Computed values

Compound, Case, Method, Remark, Transition-state energy referenced to the vapor-phase reactant [eV], "ΔE_a,app (covered − clean), with gas-phase reference states [eV]"
elementary step RuCl₂(CO)₃* → RuCl₂(CO)₂* + CO* on Ru(0001) at an B precoverage of 23.6 nm⁻², supercell area of 1.02 nm², optB88-vdW//rev-vdW-DF2, "the same calculation in rev-vdW-DF2 missed its lab check on clean surfaces' barriers; the layer has a lower arrangement that the search missed; the barrier may be too high, as the path starts above the reactants' lowest state; the saddle has no imaginary mode on a rigid slab; the search may have missed a lower arrangement of the layer; a lower path, on which other bonds change too, may exist", -2.12, 2.42